DFT results

MoReS4, sheet by DFT-PBE -> electron work function 4.5 eV